{"compound": "rhombohedral ordered MnSe0.5S0.5", "space_group": "R-3m, rhombohedral", "method": "PBE", "mass density [g/cm³]": 5.05, "energy above the convex hull of competing phases [meV per atom]": 85, "cohesive energy per atom [eV atom⁻¹]": 3.82}
{"compound": "cubic Ac2MnO6Pt", "space_group": "Fm-3m, cubic", "method": "r2SCAN+U", "mass density [g/cm³]": 10.04, "energy above the convex hull of competing phases [meV per atom]": 64}